First-principles data

DFT (r2SCAN) predicts that a dilute Ta dopant in Nb<sub>2</sub>CoN<sub>3</sub> (space group P-62m) has a ΔH<sub>sol</sub>(Ta on Co site) of -1.75 eV, an enthalpy of solution of Ta substituting for Co at the solubility limit of 1.51 eV and a misfit volume of substitutional tantalum on the cobalt sublattice of 4.1 Å³.